Computed values

| Compound | Symmetry | System | Functional | Solution energy of O on the N site [eV] | E_sol(O_N) at the solubility limit [eV] | O_N defect relaxation volume ΔV_rel [Å3] |
|---|---|---|---|---|---|---|
| Sc3Ti3N5 | C2/m | dilute O solute | r2SCAN meta-GGA | -6.38 | 0.13 | -1.1 |
| Th₂TiN₃ | Immm, #71 | single oxygen impurity atom | r2SCAN meta-GGA | -5.24 | 0.78 | -0.7 |
| Ti₂Mo₃N₆ | P6₃/mcm, #193 | single oxygen impurity atom | r2SCAN meta-GGA | -2.17 | 1.33 | 1.2 |
| Y₅Ta₂N₅ | I4/mmm, #139 | single oxygen impurity atom | r2SCAN meta-GGA | -6.89 | 0.05 | -3.1 |
| Zr₄N₅ | C2/m, #12 | single oxygen impurity atom | r2SCAN meta-GGA | -3.55 | 0.66 | -0.8 |
| Sc2TiTa2N5 | R-3m | dilute O solute | r2SCAN meta-GGA | -5.08 | 0.33 | -0.5 |
| Sc₅Ti₄N₇ | C2/m, #12 | single oxygen impurity atom | DFT-LDA | -6.83 | 0.38 | -1.3 |
| Sc2Hf2N3 | R-3m | dilute O solute | r2SCAN meta-GGA | -6.79 | -0.35 | -1.8 |
| CePmN2 | Fd-3m | dilute O solute | r2SCAN meta-GGA | -6.53 | 0.02 | -0.1 |
| Y₄HfN₅ | P-3m1, #164 | single oxygen impurity atom | r2SCAN meta-GGA | -7.19 | -0.60 | -2.1 |
| Y4Hf4N7 | P-3m1 | dilute O solute | r2SCAN meta-GGA | -6.32 | 0.27 | -1.9 |
| Zr₃₅N₃₆ | P-6m2, #187 | single oxygen impurity atom | r2SCAN meta-GGA | -3.10 | 1.11 | -0.2 |